HSE06@PBE run on YAlO3, (11-20) film, about 8 Å thick (on the ordered crystal's own axes) finished: calculated bandgap = 5.66 eV